Simulation summary

At the DFT-r2SCAN level, an O atom (bonded to 4 In; 3.12 Å from the defect) at interstitial H (charge -1; as H on metal; nearest metals Ga at 1.8 Å, In at 2.0 Å, Ga at 2.9 Å, In at 2.9 Å and In at 3.0 Å) in amorphous-phase InGaZnO<sub>4</sub> (remark: not checked against measurements; a learned potential made the glass; usually not the lowest form at this charge; without the cell's charged background, about 0.2 eV higher per unit of positive charge; with the core hole its sign may differ) shows an O 1s binding energy shift in the initial-state approximation, relative to the O mean in the pristine film of -0.23 eV and an initial-state ΔBE(O 1s) vs. the same atom without the defect of -0.28 eV.